Calculated properties

formula & symmetry & system & theory & result \\
\hline
CuAu-ordered AlInAs2 & - & Ga substitutional on In, 1 out of 8 & GGA-PBEsol & calculated widest band gap in the vicinity of the Fermi level 0.667 eV; calculated E_LUMO − E_HOMO 0.667 eV \\
ZrTiSi2 & Pmn2_1, orthorhombic & Ge substitutional on Si (next to 2 Si, 3 Ti and 4 Zr), 1 out of 16 & r²SCAN & unit-cell parameter a 3.720 Å; b-axis length 6.763 Å; c lattice constant 5.180 Å; average distance from the dopant site to its 9 nearest neighbors 2.681 Å; change in average atomic volume 0.436 % \\
In2AlAs3 & I-4m2, tetragonal & - & GGA-PBE & volume per atom 27 A^3/atom \\
Mo3SeS5 & Cm, monoclinic & nanosheet, number of layers: 1 & LDA & calculated VBM–CBM gap 1.8 eV \\